Simulation summary

1. near-interface dangling-bond defect on a C atom bonded to three Si atoms, in SiO2 on the polar (0001)/(000-1) surfaces of 4H-SiC, 0.8 Å into the 4H-SiC from interface 2, the C face, (000-1), of 4H-SiC against SiO2, total charge +1, reaction: among the atoms of C-H + H on an anion, a step that breaks O-H and forms C-H: r²SCAN (remark: one path at one site in one model; the reactants have a lower arrangement; the same calculation in HSE06 missed its lab check) energy of the initial state relative to the neutral dangling bond alone, H2 in the gas and a hole at the valence edge of 4H-SiC -2.39 eV